DFT results

Crystal, Space group, Method, Heat of formation [eV atom⁻¹]
NbPd3, P63/mmc, r²SCAN, -0.41